Formula  Symmetry  Case  Functional  Work function [eV]
CsThRu4Si2P2  P4/mmm  (001) surface  r²SCAN+rVV10  1.39